Calculated properties

| Crystal | Symmetry | experiment | Theory | Result |
|---|---|---|---|---|
| Rh₅GeB₂ | Immm, no. 71 | - | r²SCAN | ⟨V_Bader⟩(Rh) 14.3 Å³; ⟨V_Bader⟩(Ge) 14.3 Å³; ⟨V_Bader⟩(B) 6.4 Å³ |
| hafnium | Cmcm, no. 63 | Hf (phase not stated): band gap = 0 eV (a metal, no gap) | r²SCAN | computed bandgap 0.00 eV |
| LiTl(SeO₄)₂ | C2/m, no. 12 | - | r²SCAN | cell volume per atom 13.3 Å3/atom |
| Sn₄Sb₃ | R-3m, no. 166 | - | r2SCAN+rVV10 | heat of formation -0.01 eV/atom |
| CdIn₂TiO₆ | R3, no. 146 | - | r²SCAN | titanium 3d occupation number per atom 1.9; occupied Ti 3d band centre relative to the VBM -2.98 eV; oxygen 2p occupation number per atom 5.0; occupied O 2p band centre relative to the VBM -2.16 eV |
| Sc₂Ni₇ | P6₃/mmc, no. 194 | - | r²SCAN | cell volume per atom 12.8 Å3/atom |
| Ba₂Cu₃ZnGe₄ | P-4m2, no. 115 | - | r²SCAN | reflectance dip wavelength 490 nm; R at the reflectance dip 35 % |
| vivianite (Fe₃(PO₄)₂·8H₂O) | - | - | r2SCAN+U+rVV10 | ⟨V_Bader⟩(Fe) 9.6 Å³; ⟨V_Bader⟩(H) 1.7 Å³; ⟨V_Bader⟩(P) 2.8 Å³; ⟨V_Bader⟩(O) 14.8 Å³ |
| BaCaLa₂Rh | P4/mmm, no. 123 | - | r²SCAN | barium 5p occupation number per atom 5.9; centroid of the occupied Ba 5p PDOS (EF = 0) -14.43 eV; lanthanum 5d occupation number per atom 2.3; centroid of the occupied La 5d PDOS (EF = 0) -1.39 eV; lanthanum 4f occupation number per atom 0.2; centroid of the occupied La 4f PDOS (EF = 0) -1.79 eV |
| Ca₈ZnSn₂ | C2/m, no. 12 | - | r²SCAN | ⟨V_Bader⟩(Ca) 20.2 Å³; ⟨V_Bader⟩(Zn) 69.6 Å³; ⟨V_Bader⟩(Sn) 63.7 Å³ |
| CaIn₂As₂ | R-3m, no. 166 | - | r2SCAN+rVV10 | electron effective mass 0.06 mₑ |
| K₂Se₂O₇ | C2/c, no. 15 | - | r²SCAN | band gap pressure coefficient 38.4 meV/GPa; computed ∂Eg/∂(ln V) -1.01 eV; computed volume deformation potential of the minimum direct band gap -1.32 eV; bulk modulus of elasticity 26.3 GPa |